Calculated properties

tetragonal W3MoO12 [P4], ε_biax = -1.5% in the (001) plane by DFT-PBE => cell volume per atom 13.9 Å3/atom